Calculated properties

| compound | space group | method | result |
|---|---|---|---|
| MnBaS2 | P4/nmm, no. 129 | r2SCAN + SOC | orbital moments (spins along [110], Mn) 0.007 μB; orbital moments (spins along [1 −1 0], Mn) 0.007 μB |
| PtK2RbO4 | I-4m2, no. 119 | r2SCAN + SOC | orbital moments (spins along c, Pt) -0.006 μB; orbital moments (spins along c, O) 0.029 μB; orbital moments (spins along a, Pt) 0.157 μB |